{"formula": "Zr2NbBi", "sg": "P4/mmm", "xc": "r2SCAN", "Fermi-level density of states g(EF) in the presence of SOC [per eV per atom]": 0.60}
{"formula": "Ba₄Cu", "sg": "Cmce, no. 64", "xc": "r2SCAN+rVV10", "remark": "metallic, and in good metals electrons carry most of the heat", "B/G": 1.67, "speed of sound (longitudinal) [km s⁻¹]": 2.26, "S-wave velocity VS [km s⁻¹]": 1.31, "average sound speed v_avg [km s⁻¹]": 1.45, "Debye temperature TD [K]": 114, "minimum lattice thermal conductivity κ_min [W m-1 K-1]": 0.19}